First-principles data

Zr2IrZn in P21/m
functional: r²SCAN
ρ: 9.75 g/cc
decomposition energy ΔEd (compound minus competing phases): -15 meV per atom
atomisation energy per atom: 5.69 eV/atom
total DOS at the Fermi energy: 0.44 per eV per atom

B2 ScCu in Pm-3m
functional: r²SCAN
ρ: 5.31 g/cc
decomposition energy ΔEd (compound minus competing phases): -37 meV per atom
atomisation energy per atom: 4.22 eV/atom
total DOS at the Fermi energy: 0.62 per eV per atom